Simulation summary

Formula, Space group, System, Theory, Remark, Electron effective mass [m_e]
rhombohedral MgHfO3, R3m, -, PBE, -, 0.40
YSeH, P-6m2, +1.5% biaxial strain in the (0001) plane, revPBE, -, 0.28
orthorhombic Ag5Cl3I2, Immm, +3% isotropic strain within the (001) plane, PBEsol, -, 0.20
Hg2ZnTe3, C2, -, r2SCAN, -, 0.23
monoclinic YIn2GaN4, Cm, -, LDA, -, 0.10
monoclinic NaHTeO4, P2_1/c, -, SCAN, -, 0.55
calcite CaCO3, R-3c, "biaxially strained by +1.6% in the (0001) plane, cell otherwise fixed", PBE, doubtful, 1.80
Al4P3As, Amm2, +1.2% uniaxial strain along [010], rSCAN, doubtful, 0.31